DFT results

crystal & symmetry & case & method & remark & result \\
\hline
ThCr2Si2-type ScCo$_2$Si$_2$ & - & cell and coordinates from the r²SCAN meta-GGA & LAK + Boltzmann transport with a constant relaxation time & the same calculation in r2SCAN missed its lab check on Hall coefficients for a constant mean free path; a component's sign depends on the scattering that is assumed & ordinary low-field Hall coefficient R$_H$ for B ∥ a at 295 K (negative for electrons) 4.89 ×10⁻¹⁰ m³/C; low-field ordinary Hall coefficient R$_H$ at 295 K for B ∥ c 2.60 ×10⁻¹⁰ m³/C; ordinary ⟨R$_H$⟩ (295 K, B → 0, orientation average) 4.13 ×10⁻¹⁰ m³/C \\
orthorhombic TiRuGe & Ima2, #46 & r2SCAN-relaxed structure, c < a < b & LAK + Boltzmann transport with a constant relaxation time & the same calculation in r2SCAN missed its lab check on Hall coefficients for a constant mean free path; so anisotropic that a polycrystal's value can lie far from the mean & ordinary low-field Hall coefficient R$_H$ for B ∥ a at 295 K (negative for electrons) -11.1 ×10⁻¹⁰ m³/C; 295 K ordinary Hall coeff. (low field, B along b, − for electrons, + for holes) 9.93 ×10⁻¹⁰ m³/C; low-field ordinary Hall coefficient R$_H$ at 295 K for B ∥ c -5.56 ×10⁻¹⁰ m³/C; ordinary ⟨R$_H$⟩ (295 K, B → 0, orientation average) -2.26 ×10⁻¹⁰ m³/C \\
cubic Pt$_7$Cu & Fm$\bar{3}$m, #225 & cell and coordinates from the r²SCAN meta-GGA & r2SCAN+SOC + Boltzmann transport with a constant mean free path & the same calculation in r2SCAN missed its lab check; the mean Hall coefficient's sign depends on the scattering that is assumed & low-field Hall coefficient R$_0$ at T = 295 K 0.064 ×10⁻¹⁰ m³/C \\
ThCr2Si2-type BaRh$_2$As$_2$ & I4/mmm, #139 & cell and coordinates from the r²SCAN meta-GGA & r2SCAN + Boltzmann transport with a constant relaxation time & this method missed its lab check on Hall coefficients for a constant mean free path; the mean Hall coefficient's sign depends on the scattering that is assumed & ordinary low-field Hall coefficient R$_H$ for B ∥ a at 295 K (negative for electrons) 0.042 ×10⁻¹⁰ m³/C; low-field ordinary Hall coefficient R$_H$ at 295 K for B ∥ c 0.541 ×10⁻¹⁰ m³/C; ordinary ⟨R$_H$⟩ (295 K, B → 0, orientation average) 0.209 ×10⁻¹⁰ m³/C \\
C14 Laves phase Na$_2$Ba & P6$_3$/mmc, #194 & cell and coordinates from the r²SCAN meta-GGA & r2SCAN+SOC + Boltzmann transport with a constant mean free path & the same calculation in r2SCAN missed its lab check; a lower, magnetic state may exist & ordinary low-field Hall coefficient R$_H$ for B ∥ a at 295 K (negative for electrons) -11.9 ×10⁻¹⁰ m³/C; low-field ordinary Hall coefficient R$_H$ at 295 K for B ∥ c -10.3 ×10⁻¹⁰ m³/C; ordinary ⟨R$_H$⟩ (295 K, B → 0, orientation average) -11.4 ×10⁻¹⁰ m³/C \\
tetragonal LuAg$_2$ & I4/mmm, #139 & cell and coordinates from the r²SCAN meta-GGA & r2SCAN+SOC + Boltzmann transport with a constant mean free path & the same calculation in r2SCAN missed its lab check & ordinary low-field Hall coefficient R$_H$ for B ∥ a at 295 K (negative for electrons) -2.97 ×10⁻¹⁰ m³/C; low-field ordinary Hall coefficient R$_H$ at 295 K for B ∥ c 3.16 ×10⁻¹⁰ m³/C; ordinary ⟨R$_H$⟩ (295 K, B → 0, orientation average) -0.926 ×10⁻¹⁰ m³/C \\
rhombohedral RbGa$_7$ & R$\bar{3}$m, #166 & cell and coordinates from the r²SCAN meta-GGA & PBEsol + Boltzmann transport with a constant mean free path & the same calculation in r2SCAN missed its lab check; a component's sign depends on the scattering that is assumed; so anisotropic that a polycrystal's value can lie far from the mean & ordinary low-field Hall coefficient R$_H$ for B ∥ a at 295 K (negative for electrons) -59.4 ×10⁻¹⁰ m³/C; low-field ordinary Hall coefficient R$_H$ at 295 K for B ∥ c -16.8 ×10⁻¹⁰ m³/C; ordinary ⟨R$_H$⟩ (295 K, B → 0, orientation average) -45.2 ×10⁻¹⁰ m³/C \\
orthorhombic La$_3$Sn$_5$ & Cmcm, #63 & r2SCAN-relaxed structure, b < a < c & LAK + Boltzmann transport with a constant mean free path & the same calculation in r2SCAN missed its lab check & ordinary low-field Hall coefficient R$_H$ for B ∥ a at 295 K (negative for electrons) -4.94 ×10⁻¹⁰ m³/C; 295 K ordinary Hall coeff. (low field, B along b, − for electrons, + for holes) -10.5 ×10⁻¹⁰ m³/C; low-field ordinary Hall coefficient R$_H$ at 295 K for B ∥ c -2.45 ×10⁻¹⁰ m³/C; ordinary ⟨R$_H$⟩ (295 K, B → 0, orientation average) -5.95 ×10⁻¹⁰ m³/C \\